Simulation summary

## Cu2Ti3CrS8 (R-3m), Sb substituting for S (next to 1 Cu and 3 Ti), 1 in 16
r2SCAN results
remark: not the ground state
ΔE<sub>sub</sub>: 2.78 eV